Computed values

According to ωB97M-V/SMD//B3LYP-D4 with no outer waters, aqueous [Cu(H2PO4)(H2O)5]⁺ (octahedral, doublet, ligand bound by 1 phosphoryl O, protonated at phosphoryl O ×2; ligand, in any protonation state: phosphate) has a Wiberg bond order from Cu to the ligand's phosphoryl O of 0.22, a minimum copper–water Wiberg bond index of 0.07 and a Cu–H₂O Wiberg bond order (highest value) of 0.18.
At the ωB97M-V/SMD//B3LYP-D4 with no outer waters level, Cu(C<sub>2</sub>H<sub>7</sub>O<sub>7</sub>P<sub>2</sub>)(H<sub>2</sub>O)<sub>4</sub>⁺ (aq) (octahedral, doublet, ligand bound by 1 alcohol OH and 1 phosphoryl O, protonated at coordinated alcohol O and phosphoryl O ×3; ligand, in any protonation state: 1-hydroxyethane-1,1-diphosphonate) shows a Wiberg bond order from Cu to the ligand's phosphoryl O of 0.22, a Wiberg bond order from Cu to the ligand's alcohol OH of 0.05, a minimum copper–water Wiberg bond index of 0.07 and a Cu–H₂O Wiberg bond order (highest value) of 0.19.